DFT results

crystal, symmetry, method, remark, total magnetic moment per atom [μ_B/atom]
cubic MgSe4Zn3, #215, DFT-r2SCAN, -, 0.00
orthorhombic CaIn2MgO5, #63, DFT-r2SCAN, -, 0.00
tetragonal GaInV6, #123, DFT-r2SCAN, -, 0.00
tetragonal H4LaY, #141, DFT-r2SCAN, -, 0.00
rhombohedral Ba2ISb, #166, HSEsol, -, 0.00
rhombohedral O2Sc2Sr, #166, DFT-r2SCAN, -, 0.00
orthorhombic BiCdNa, #62, r2SCAN+rVV10, -, 0.00
orthorhombic As4F25Fe2O, #26, r2SCAN+U+rVV10, -, 0.00
cubic AlBe4Co, #216, DFT-r2SCAN, -, 0.00
orthorhombic Ca2CuIn, #38, DFT-r2SCAN, -, 0.00
orthorhombic MoNSn, #26, r2SCAN+rVV10, -, 0.00
Ta2VO7, Pnna, r2SCAN+U+rVV10, the magnetic order is undecided, 0.10
Ru3P4, Pbam, r2SCAN+rVV10, -, 0.00
InZr2SiN5, Cm, DFT-r2SCAN, -, 0.00
hexagonal C2Cr2PTa, #194, DFT-r2SCAN, -, 0.69
tetragonal NaS2V, #122, DFT-r2SCAN, -, 0.50